{"formula": "the reaction N2H4* → NH2NH* + H* on Ru(10-15) precovered with 2.4 Me-amd per nm²", "case": "1.69 nm² cell, Me-amd: N,N'-dimethylacetamidinate", "xc": "RPBE//rev-vdW-DF2", "remark": "the barrier may be too high, as the path starts above the reactants' lowest state", "Ea from the adsorbed reactant [eV]": 1.08, "reverse barrier referenced to the products adsorbed separately [eV]": 0.79}
{"formula": "SiCl2I2(a) → SiCl2I(a) + I(a) on CoSi2(110)-Co/Si", "xc": "optB88-vdW//rev-vdW-DF2", "remark": "the same calculation in rev-vdW-DF2 missed its lab check", "Ea from the adsorbed reactant [eV]": 0.27, "Ea,app (from the gas-phase reactant) [eV]": -0.80}
{"formula": "NO(a) → N(a) + O(a) dissociation step on the Rh(100) facet", "xc": "rev-vdW-DF2", "remark": "this method missed its lab check", "Ea from the adsorbed reactant [eV]": 0.48}
{"formula": "the reaction AlH(CH3)2* → AlH(CH3)* + CH3* on Al/Ni-terminated NiAl(110) precovered with 7.5 CH3 per nm²", "case": "0.94 nm² cell", "xc": "r2SCAN+rVV10//rev-vdW-DF2", "remark": "the same calculation in rev-vdW-DF2 missed its lab check on clean surfaces' barriers; the layer rearranges into a lower form than its reference; an adsorbed state may be short-lived; the barrier may be far too high, as the path may not begin at the reactant's lowest pose; counts from the reactant's rearranged layer; the top may be too high, as its layer is in a higher form than the reactant's", "Ea from the adsorbed reactant [eV]": 0.77}
{"formula": "dissociation of adsorbed HCHO to adsorbed HCO and H on Mo(110) with 2.3 preadsorbed acetylacetonate ligands per nm²", "case": "1.75 nm² cell, acac: acetylacetonate", "xc": "RPBE//rev-vdW-DF2", "remark": "the layer has a lower arrangement that the search missed", "Ea from the adsorbed reactant [eV]": 0.09}
{"formula": "reaction Ir(MeCp)(chd)* → Ir(chd)* + (MeCp)* on Ir(211) precovered with 1.6 (MeCp) per nm²", "case": "1.82 nm² cell, chd: 1,3-cyclohexadiene", "xc": "RPBE//rev-vdW-DF2", "remark": "an adsorbate's ring lies on the surface, and has nearly left its metal; the reactant is unbound in this method, so this means little; the top lies below the separated reactants or products", "Ea from the adsorbed reactant [eV]": -0.49}
{"formula": "splitting of surface-bound SiIOH into surface-bound SiOH and one iodine adatom on the molybdenum/silicon-terminated (110) face of tetragonal MoSi2", "xc": "rev-vdW-DF2", "remark": "this method missed its lab check; the saddle has no imaginary mode on a rigid slab", "Ea from the adsorbed reactant [eV]": 0.00}
{"formula": "reaction Al(CH3CH(CH2)CH3)(Me-amd)* → Al(CH3CH(CH2)CH3)* + Me-amd* on Al/Cu-terminated η2-CuAl(001) (axes b < c < a)", "case": "Me-amd: N,N'-dimethylacetamidinate", "xc": "RPBE//rev-vdW-DF2", "remark": "a much lower path may exist", "Ea from the adsorbed reactant [eV]": 0.83}
{"formula": "reaction Cu(P(CH3)3)(acac)* → Cu(acac)* + P(CH3)3* on Al-terminated θ-CuAl2(001) precovered with 5.5 C2H5 per nm²", "case": "1.83 nm² cell, acac: acetylacetonate", "xc": "r2SCAN+rVV10//rev-vdW-DF2", "remark": "the same calculation in rev-vdW-DF2 missed its lab check on clean surfaces' barriers; the surface itself rearranges; an adsorbed state may be short-lived; it may split as it lands; the layer rearranges into a higher form than its reference, and a lower one may exist; a lower path, on which other bonds change too, may exist", "Ea from the adsorbed reactant [eV]": 0.12}
{"formula": "the reaction Ni(EtCp)2* → Ni(cyclo[C(CHCH3)CHCHCHCH])(EtCp)* + H* on Ni/Si-terminated NiSi(111) precovered with 3.9 I per nm²", "case": "1.54 nm² cell", "xc": "optB88-vdW//rev-vdW-DF2", "remark": "the same calculation in rev-vdW-DF2 missed its lab check on clean surfaces' barriers; the layer rearranges into a higher form than its reference, and a lower one may exist", "Ea from the adsorbed reactant [eV]": 0.96, "transition-state energy relative to that on the clean surface, both referenced to the gas phase [eV]": 0.29}
{"formula": "reaction Ru(C6H6)(chd)* → Ru(cyclo[CH2CHCHCHCHCH])(C6H6)* + H* on Al-terminated RuAl(100) precovered with 4.3 C2H5 per nm²", "case": "1.61 nm² cell, chd: 1,3-cyclohexadiene", "xc": "r2SCAN+rVV10//rev-vdW-DF2", "remark": "the same calculation in rev-vdW-DF2 missed its lab check on clean surfaces' barriers", "Ea from the adsorbed reactant [eV]": 1.08, "Ea,app (from the gas-phase reactant) [eV]": 0.42, "transition-state energy relative to that on the clean surface, both referenced to the gas phase [eV]": 0.12}
{"formula": "the reaction Al(N(CH3)2)Br2* → Al(N(CH3)2)Br* + Br* on Al-terminated D023-ZrAl3(110)", "xc": "RPBE//rev-vdW-DF2", "Ea from the adsorbed reactant [eV]": 0.05, "Ea,app (from the gas-phase reactant) [eV]": -1.47}